DFT results

Crystal & Space group & System & Method & Remark & Result \\
\hline
Cd$_{7}$MnAs$_{16}$ & C2 & far configuration & AK13 & - & net spin magnetization integrated over the cell 10 Bohr magnetons; highest spin moment of any atom 4.475 Bohr magnetons \\
CrAgRb$_{2}$Cl$_{6}$ & Fm$\bar{3}$m & neutral antisite Ag on the Cr sublattice (AgCr), 40-atom host supercell & DD-r2SCANH & doubtful & net spin magnetization integrated over the cell 11 Bohr magnetons \\
lanthanum vanadate & P2$_{1}$/c & Ru-for-vanadium substitution (Ru$_{\mathrm{V}}$), 1 in every 4 substituted & r2SCAN & - & net spin magnetization integrated over the cell 1 Bohr magnetons; highest spin moment of any atom 0.513 Bohr magnetons \\
post-perovskite magnesium metagermanate & - & Ir-for-Mg substitution (IrMg), 1 in every 6 substituted & PBEsol & - & net spin magnetization integrated over the cell 0.958 Bohr magnetons; highest spin moment of any atom 0.634 Bohr magnetons \\
LiAg2SbSe4 & I-4 & Cd substituting for Ag (site 2 of 2), 1 in 8 & MS0 & doubtful & net spin magnetization integrated over the cell 0.337 Bohr magnetons; highest spin moment of any atom 0.021 Bohr magnetons \\
Cr$_{3}$Cu$_{2}$SbSe$_{8}$ & R$\bar{3}$m & neutral Se monovacancy (VSe) (next to 2 Cr, 1 Cu and 1 Sb), 28-atom host supercell & HSE06 & - & net spin magnetization integrated over the cell 17.72 Bohr magnetons; highest spin moment of any atom 3.213 Bohr magnetons \\
IrNiKCl$_{6}$ & P312 & neutral native Cl interstitial (Cl$_{\mathrm{i}}$), 27-atom host supercell & r2SCAN & doubtful: two programs disagree under PBEsol & net spin magnetization integrated over the cell 7 Bohr magnetons \\
GeCu$_{2}$O$_{4}$ & C2/c & Fe-for-Cu substitution (FeCu), 1 in every 8 substituted & PBEsol & doubtful: it relaxed to a cell whose proportions differ from the given one's by over 8% & net spin magnetization integrated over the cell 3.924 Bohr magnetons; highest spin moment of any atom 3.680 Bohr magnetons \\
potassium niobate & P4mm & Ca-for-K substitution (CaK), with 25% calcium & HLE17 & doubtful: the moment doesn't fit the electron count, so bands are partly filled on this k-mesh & net spin magnetization integrated over the cell 0.625 Bohr magnetons; highest spin moment of any atom 0.153 Bohr magnetons \\
wolframite-type nickel molybdate & P2/c & Zr-for-Ni substitution (ZrNi), 1 in every 4 substituted & GAM & not the ground state & net spin magnetization integrated over the cell 3.999 Bohr magnetons; highest spin moment of any atom 1.337 Bohr magnetons \\
ordered GeS$_{0.5}$Se$_{1.5}$ & Cm & As-for-Se substitution (AsSe) (site 3 of 3), with 5.56% arsenic & HLE17 & - & net spin magnetization integrated over the cell 1.002 Bohr magnetons; highest spin moment of any atom 0.479 Bohr magnetons \\
Cs$_{2}$SbSnH & P$\bar{1}$ & Si-for-Sb substitution (SiSb), 1 in every 6 substituted & HLE17 & - & net spin magnetization integrated over the cell 1 Bohr magnetons; highest spin moment of any atom 0.253 Bohr magnetons \\
AlIn$_{5}$As$_{4}$Sb$_{2}$ & P3m1 & neutral antisite In on the As sublattice (InAs) (site 2 of 4), 36-atom host supercell & r2SCAN & doubtful: the moment doesn't fit the electron count, so bands are partly filled on this k-mesh & net spin magnetization integrated over the cell 1.556 Bohr magnetons; highest spin moment of any atom 0.193 Bohr magnetons \\
InAlScYN$_{4}$ & Cm & C-for-N substitution (CN) (next to 2 Al, 1 In, 1 Sc and 2 Y), 1 in every 16 substituted & r2SCAN & - & net spin magnetization integrated over the cell 0.999 Bohr magnetons; highest spin moment of any atom 0.299 Bohr magnetons \\
ordered W$_{0.5}$Mo$_{0.5}$SeTe & P$\bar{3}$m1 & Nb-for-W substitution (NbW), 1 in every 6 substituted & rVV10 & doubtful & net spin magnetization integrated over the cell 0.231 Bohr magnetons; highest spin moment of any atom 0.050 Bohr magnetons \\
yttrium orthovanadate & I4$_{1}$/amd & Al-for-vanadium substitution (Al$_{\mathrm{V}}$), 1 in every 6 substituted & PBEsol & - & net spin magnetization integrated over the cell 2 Bohr magnetons; highest spin moment of any atom 0.336 Bohr magnetons \\
cadmium telluride & - & Gd-for-Cd substitution (GdCd), 1 in every 16 substituted & PBEsol & doubtful & net spin magnetization integrated over the cell 6.513 Bohr magnetons; highest spin moment of any atom 6.718 Bohr magnetons \\
Mn$_{2}$MgP$_{2}$O$_{8}$F$_{2}$ & P1 & neutral F monovacancy (VF) (next to 1 Mg and 1 Mn), 30-atom host supercell & PBEsol & - & net spin magnetization integrated over the cell 17 Bohr magnetons; highest spin moment of any atom 3.820 Bohr magnetons \\
magnesium hafnate & R$\bar{3}$ & neutral Hf monovacancy (VHf), 40-atom host supercell & r2SCAN & - & net spin magnetization integrated over the cell 4 Bohr magnetons; highest spin moment of any atom 0.721 Bohr magnetons \\
As2Se3 & C2/m & Ru substituting for As (6-fold site), 1 in 12 & LDA & doubtful & net spin magnetization integrated over the cell 0.437 Bohr magnetons; highest spin moment of any atom 0.199 Bohr magnetons \\
La$_{3}$SbO$_{3}$ & C2/m & Ge-for-Sb substitution (GeSb), with 25% germanium & PBEsol & doubtful & net spin magnetization integrated over the cell 0.331 Bohr magnetons; highest spin moment of any atom 0.104 Bohr magnetons \\
Bi$_{2}$HoO$_{4}$Cl & P4/mmm & Ca-for-Ho substitution (CaHo), 1 in every 4 substituted & r2SCAN & doubtful: the cell isn't fully relaxed & net spin magnetization integrated over the cell 11.93 Bohr magnetons; highest spin moment of any atom 4.023 Bohr magnetons \\
Ta$_{2}$ScYO$_{8}$ & C2 & N-for-O substitution (NO) (site 4 of 4), 1 in every 16 substituted & PBEsol & - & net spin magnetization integrated over the cell 1 Bohr magnetons; highest spin moment of any atom 0.466 Bohr magnetons \\
cation-ordered orthorhombic zinc titanium nitride & - & vanadium-for-Ti substitution, 1 in every 8 substituted & r2SCAN+D3(BJ)-ATM & - & net spin magnetization integrated over the cell 1 Bohr magnetons; highest spin moment of any atom 0.745 Bohr magnetons \\
SrTiF5 & C2/c & neutral F interstitial, 28-atom cell & r2SCAN+rVV10 & - & net spin magnetization integrated over the cell 3 Bohr magnetons; highest spin moment of any atom 0.693 Bohr magnetons \\
Hf2Fe3Sn & P63/mmc & neutral Hf vacancy, 36-atom cell & PBEsol & doubtful & net spin magnetization integrated over the cell 23.94 Bohr magnetons \\
In$_{2}$MgGeO$_{6}$ & R3 & neutral Mg monovacancy (VMg), 40-atom host supercell & r2SCAN & - & net spin magnetization integrated over the cell 2 Bohr magnetons; highest spin moment of any atom 0.335 Bohr magnetons \\
tetragonal hafnium oxide & - & W-for-Hf substitution (WHf), with 25% tungsten & r2SCAN & - & net spin magnetization integrated over the cell 2 Bohr magnetons; highest spin moment of any atom 1.105 Bohr magnetons \\
In2NP & Pmm2 & neutral In vacancy (next to 4 P), 24-atom cell & r2SCAN+D4 & doubtful & net spin magnetization integrated over the cell 0.222 Bohr magnetons; highest spin moment of any atom 0.034 Bohr magnetons \\
CsRb2BiF6 & R3 & neutral F vacancy (site 1 of 2), 40-atom cell & LDA & - & net spin magnetization integrated over the cell 1 Bohr magnetons; highest spin moment of any atom 0.833 Bohr magnetons \\
ordered Mg$_{0.5}$Cd$_{0.25}$Hg$_{0.25}$Te & I$\bar{4}$ & As-for-Te substitution (AsTe), 1 in every 16 substituted & HSE06 & doubtful & net spin magnetization integrated over the cell 0.989 Bohr magnetons \\
RbGaBr6 & P1 & S substituting for Br (site 3 of 6), 1 in 18 & GAM & - & net spin magnetization integrated over the cell 1 Bohr magnetons; highest spin moment of any atom 0.480 Bohr magnetons \\